Crystal & Symmetry & Case & lab value & Theory & Vacuum work function [eV] \\
\hline
Pt & Fm-3m & (100) surface & work function = 5.8 eV ((100) face) & r2SCAN meta-GGA & 5.7 \\
Nb2Se4Sr & No. 11 & (010) surface plane & - & r²SCAN+rVV10 & 1.8 \\